According to r²SCAN, Ti$_3$BC in R-3m has a shear modulus of 60 GPa and a Young's modulus of 160 GPa. According to r²SCAN+rVV10, MnMg$_3$O$_4$ in Pmn2$_1$ has a shear modulus of 42 GPa and a Young's modulus of 114 GPa. According to r²SCAN+rVV10, InBiBa$_2$Te$_5$ in Cmc2$_1$ has a shear modulus of 17 GPa and a Young's modulus of 44 GPa. At the PBE level, monoclinic ReO2 in P21/c shows a shear modulus of 118 GPa and a Young's modulus of 311 GPa. At the r²SCAN level, Fe3CoB4 in Pmm2 shows a shear modulus of 173 GPa and a Young's modulus of 424 GPa. According to r²SCAN, Ni$_5$Fe$_4$Ge$_3$ in Imm2 has a shear modulus of 44.7 GPa and a Young's modulus of 124 GPa. At the r²SCAN level, MgScB in Cmcm shows a shear modulus of 45 GPa and a Young's modulus of 109 GPa. According to r²SCAN, BeCoFeV in F-43m has a shear modulus of 156 GPa and a Young's modulus of 386 GPa. At the r²SCAN+rVV10 level, PbBa$_6$Ge$_2$ in P-62m shows a shear modulus of 12 GPa and a Young's modulus of 31 GPa. According to r²SCAN, Be$_2$Ta in Fd-3m has a shear modulus of 134 GPa and a Young's modulus of 319 GPa. At the r²SCAN level, TaCuS$_3$ in Pnma shows a shear modulus of 17 GPa and a Young's modulus of 41 GPa. At the r²SCAN+rVV10 level, Cs2SrMgBi2 in P21/m shows a shear modulus of 13 GPa and a Young's modulus of 33 GPa. At the r²SCAN+rVV10 level, alpha-uranic oxide in P-3m1 shows a shear modulus of 55.5 GPa. At the r²SCAN+rVV10 level, clinopyroxene CoCaSi$_2$O$_6$ shows a shear modulus of 66 GPa and a Young's modulus of 168 GPa. According to PBE, Ir$_3$Hf in Pm-3m has a shear modulus of 153.2 GPa and a Young's modulus of 388 GPa. According to r²SCAN, YNaK$_2$F$_6$ in Fm-3m has a shear modulus of 21.1 GPa and a Young's modulus of 54 GPa. According to r²SCAN, AlYB$_4$ in Cmmm has a shear modulus of 160.5 GPa and a Young's modulus of 372 GPa. At the r²SCAN+U level, manganese(IV) oxide (MnO$_2$) in Cmmm shows a shear modulus of 102 GPa and a Young's modulus of 263 GPa. According to r²SCAN+rVV10, Li$_2$GeC$_2$N$_4$ in P-3m1 has a shear modulus of 25 GPa and a Young's modulus of 67 GPa. According to r²SCAN, TlRbF$_2$ in Fd-3m has a shear modulus of 13 GPa and a Young's modulus of 34 GPa. At the r²SCAN level, Nd4Zn3Al in Im-3m shows a shear modulus of 30 GPa and a Young's modulus of 75 GPa. At the r²SCAN+rVV10 level, barium zirconium borate (BaZr(BO$_3$)$_2$) in R-3 shows a shear modulus of 42 GPa and a Young's modulus of 112 GPa. According to r²SCAN, BeNi$_3$Sc$_2$ in P6$_3$/mmc has a shear modulus of 64 GPa and a Young's modulus of 166 GPa. According to r²SCAN, BaO$_4$H$_2$ in P-1 has a shear modulus of 26 GPa and a Young's modulus of 66 GPa.